* wurtzite AlN (P63mc), +2% biaxial strain in the (0001) plane, other dimensions held: DFT-r2SCAN average electron effective mass 0.30 mₑ
* BeH2 (P3_121): DFT (LDA) average electron effective mass 0.94 mₑ
* rock-salt NaBr (Fm-3m): WC average electron effective mass 0.31 mₑ
* Li2CN2 (I4/mmm), +1.5% biaxial strain in the (001) plane: DFT (LDA) average electron effective mass 0.72 mₑ
* KMgH3 (Pm-3m): mBJ average electron effective mass 0.45 mₑ
* InAlO3 (R3m): DFT-PBEsol average electron effective mass 0.26 mₑ
* NaCl: DFT-PBE average electron effective mass 0.40 mₑ
* zinc-blende BP (F-43m), +2.4% uniaxial strain along [001], other dimensions held: DFT-PBEsol average electron effective mass 0.31 mₑ; vs lab value: unstrained BP (zincblende, F-43m): electron mass 0.67 m_e (300 K)